{"compound": "P63/mcm Sc5Si3(10-10) on P-3m1 La2O2Se(01-11)", "method": "r2SCAN+rVV10", "remark": "this method failed a lab check: work of separation", "ideal work of separation (W_sep) [J m-2]": 1.48}
{"compound": "Fm-3m CoSi2(110) on Pnma GdGaO3(100)", "method": "r2SCAN+rVV10", "remark": "this method failed a lab check: work of separation", "ideal work of separation (W_sep) [J m-2]": 1.83}
{"compound": "NaI(110)/GaAs(110)", "method": "r2SCAN+rVV10", "ideal work of separation (W_sep) [J m-2]": 0.259, "closest atomic contact across the interface [Å]": 2.78, "interface dipole potential step ΔV [eV]": -0.415}
{"compound": "Hf₃AlN(001)/Cr₂AlC(0001)", "method": "r2SCAN+rVV10", "ideal work of separation (W_sep) [J m-2]": 4.22, "closest atomic contact across the interface [Å]": 2.46, "work function of Hf₃AlN minus that of Cr₂AlC [eV]": -0.684}
{"compound": "Zr(101̄0)/SrZn₂As₂(101̄1)", "method": "r2SCAN+rVV10", "remark": "this method failed a lab check: work of separation", "ideal work of separation (W_sep) [J m-2]": 1.99}
{"compound": "NiAl(110)/Sr₄As₂O(101), lattice match 3", "method": "r2SCAN+rVV10", "remark": "this method failed a lab check: work of separation", "ideal work of separation (W_sep) [J m-2]": 1.21}
{"compound": "HoS(100)/TaIr₃(100)", "method": "r2SCAN+rVV10", "ideal work of separation (W_sep) [J m-2]": 3.50, "closest atomic contact across the interface [Å]": 2.63, "work function of HoS minus that of TaIr₃ [eV]": -2.69}
{"compound": "δ-NbN(100)/ScTaO₄(010)", "method": "r2SCAN+rVV10", "remark": "this method failed a lab check: work of separation", "ideal work of separation (W_sep) [J m-2]": 1.45}
{"compound": "Im-3m Ta(100) on P212121 BaGeO3(001)", "method": "r2SCAN+rVV10", "remark": "this method failed a lab check: work of separation", "ideal work of separation (W_sep) [J m-2]": 1.10}
{"compound": "Ga(010) on Ta-ended TaN(10−12) (tungsten carbide structure)", "method": "r2SCAN+rVV10", "separation work [J m-2]": 3.27, "min(W_sep, 2γ_metal) [J m-2]": 2.64, "Young's contact angle [degrees]": 0, "interfacial distance [Å]": 1.10}
{"compound": "SnO(001)/Cu₂ZnSnS₄(001), lattice match 2", "method": "r2SCAN+rVV10", "ideal work of separation (W_sep) [J m-2]": 0.578, "closest atomic contact across the interface [Å]": 2.64, "interface dipole potential step ΔV [eV]": -0.767}
{"compound": "P4/nmm ThOTe(001) on Fd-3m Ge(100), fit 4", "method": "r2SCAN+rVV10", "ideal work of separation (W_sep) [J m-2]": 0.608, "closest atomic contact across the interface [Å]": 2.72, "interface dipole potential step ΔV [eV]": 0.187}